HSE06 hybrid DFT gives the point defect Ag(Pd) in LaRhPdGa2 (space group I-4m2, no. 119) (1/5 substitution) a ΔE_sub of 1.76 eV.